pristine RuAl (110) facet, Cl atom (bonded to Al and 2 Ru of the surface; one of 2 alike) of reacted GaCl3 (split into ClGa (on Ru) and 2 × Cl (on Al and Ru)), coverage 1.00 per nm² by r2SCAN ΔSCF on r2SCAN+rVV10 geometries (remark: its lab check passed, but had no case like this; other products may be lower) => core-level Cl 2p3/2 binding energy (from the Fermi level, calibrated to one measured line) 198.87 eV